First-principles data

## Sn2NBr, nanosheet
HSE06@PBE results
electron affinity: 4.59 eV

## Zr4S4Te3Se, nanosheet, with the lattice vectors of Sn4S4Te3Se
HSE06 results
remark: doubtful
electron affinity: 4.70 eV